Formula & Space group & Case & Functional & Remark & Result \\
\hline
TiSi$_{2}$ & #70 & C54 structure, axes b < a < c, in biaxial tension in (010), equal strains in the plane, free along its normal & r²SCAN & - & minimum acoustic tensor eigenvalue ρv² under 6% biaxial strain 64.0 GPa; minimum acoustic tensor eigenvalue ρv² under 8% biaxial strain 55.1 GPa \\
amorphous Si$_{3}$N$_{4}$, surface groups: 4.3 NH$_{2}$/nm² + 4.3 NH/nm² & - & tricarbonyl(trimethylenemethane)ruthenium adsorbed on a full inhibitor layer of methanesulfonic acid (bound by MeSO3H + NH2* → CH3SO3* + NH3; 3.4 per nm²), less one molecule per cell,, lateral cell area: 1.16 nm² & transition-state theory on rev-vdW-DF2//r2SCAN+rVV10 & not checked against measurements; one patch of a glass that a learned potential made; the slab has a lower form; with estimated vibrations & Arrhenius activation energy E$_{a}$,des for desorption of the intact molecule, T = 250 °C 0.47 eV; log10 k$_{des}$ (k$_{des}$ in s⁻¹) for desorption of the intact molecule at 150 °C 11.9; log10 k$_{des}$ (k$_{des}$ in s⁻¹) for desorption of the intact molecule at 250 °C 13.0 \\
a free-standing (111) film of 5 cation layers cut from polar orthorhombic (Pca21) HfO2 & - & polar axis c, 1×2 cell, with 3 × (F⁻ added on the positive face and O replaced by F on the negative face) per 90 Å² cell & one-shot HSE06 on r2SCAN+rVV10 orbitals and geometries & not checked against measurements; the k-mesh can miss a band edge & electron affinity E$_{vac}$ − E$_{C}$ (bulk E$_{C}$, surface with positive bound polarization charge) 1.88 eV; electron affinity (EA) based on the bulk conduction band edge, on the face with negative polarisation charge 1.16 eV \\
H loss from cyclo[C(CH$_{2}$CH$_{3}$)(O)CHCHCHCHCH]* to the surface, giving cyclo[C(CH$_{2}$CH$_{3}$)(O)CHCCHCHCH]* + H*, on Ru(0001) & - & - & rev-vdW-DF2 & not checked against measurements & surface reaction energy ΔE, each adsorbate in its own cell 0.30 eV \\
gaseous MoCl2I⁺ & - & triplet, cation of: dichloroiodomolybdenum & ωB97X-D3(BJ) & - & zero-point vibrational energy 0.092 eV \\
NH$_{3}$ on Mo(110) with 12.5 preadsorbed NH per nm² & - & simulation cell of 1.12 nm² in the surface plane & RPBE//rev-vdW-DF2 & the same calculation in rev-vdW-DF2 missed its lab check on clean surfaces & chemisorption or physisorption energy (negative if bound) 0.09 eV; coverage-induced change in adsorption energy from the clean surface (positive if weaker) 0.76 eV \\
bare amorphous InGaZnO4 & - & C atom (bonded to H, 2 C and Ru; one of 8 alike) of intact adsorbed Ru(EtCp)2, coverage 0.86 per nm² & r2SCAN ΔSCF on r2SCAN+rVV10 geometries & its lab check passed, but had no case like this; one small patch, and a learned potential made the glass; a bond of the surface opens & C 1s BE (vs. E$_{vac}$ of the adsorbate-free surface, one-point calibration to experiment) 291.18 eV \\
α-cristobalite SiO$_{2}$(101) with single silanols (one OH per surface Si) at 4.9 per nm² & - & reaction In-O-H* + HfCl4 → In-O-HfCl3* + HCl (next cycle's ligand exchange; following O-H* + InMe3 → O-InMe2* + CH4 and then O-InMe2* + H2O → O-InMe(OH)* + CH4 and then O-InMe(OH)* + H2O → O-In(OH)2* + CH4; the grafted In is bonded to one O and one OH of the surface), 1.63 nm² slab cell & ωB97M-V//r2SCAN+rVV10 & not checked against measurements & adsorption energy of the reactant before it reacts (negative values mean binding) -2.22 eV; net reaction energy including product desorption, from separated reactants to separated products -0.59 eV; energy of reaction from isolated reactants to isolated products, at the best site identified -0.71 eV; E$_{rxn}$ with the gaseous product still adsorbed, relative to the separated reactants -0.94 eV; E$_{des}$ of the gaseous product 0.35 eV \\
ZnTe & #216 & N solute atom at an Te lattice site, coherent TB on (111),, twinned by rotation, not reflection, net charge -1 & HSE06 on r2SCAN geometries & not checked against measurements & dopant segregation energy at the site closest to the fault plane, taken from the side of the polar fault with the lower dopant energy, negative values meaning segregation is favored 0.028 eV; dopant segregation energy at the most favorable site near the fault, taken from the side of the polar fault with the lower dopant energy, negative values meaning segregation is favored 0.005 eV \\
amorphous SiO2 with one OH group to six Si (modelled as Si36O75H6) & - & reaction Si-OH + HCl → Si-Cl + H2O of one molecule with one Si-OH bond, at one 1.62 Å bond picked for a low product, with the attacked Si bonded to 4 O, and the leaving O to 1 H and 1 Si at an angle of 124° to the bond & PBE0-D3(BJ) on r2SCAN+rVV10 geometries & barely checked against measurements; the glass is a bond-switching model; probably about 0.2 eV too low, to judge by coupled cluster on molecules & transition-state energy relative to the gas-phase molecule and pristine glass 0.85 eV; reaction barrier measured from the molecule's most stable state beside the bond 1.09 eV \\
Al(C$_{2}$H$_{5}$) adsorbed on the mixed aluminum/scandium-terminated (111) face of Al$_{3}$Sc already carrying 13.8 aluminum adatoms per square nanometer & - & simulation cell of 1.16 nm² in the surface plane & rev-vdW-DF2 & this method missed its lab check on clean surfaces & formation energy E$_{f}$ with respect to solid aluminum and gaseous CH$_{4}$ and H$_{2}$ 1.04 eV; coverage-induced change in adsorption energy from the clean surface (positive if weaker) 0.26 eV \\
isolated slab with 2 metal-atom layers built from bulk ferroelectric Pca21 ZrO$_{2}$ in the (100) orientation & - & polar axis along c, 2 H$_{2}$O adsorbed on each surface per 26 Å² cell & r2SCAN on r2SCAN+rVV10 geometries & not checked against measurements; sensitive to the arrangement of H & absolute vacuum-level difference between the two surfaces 0.00 eV \\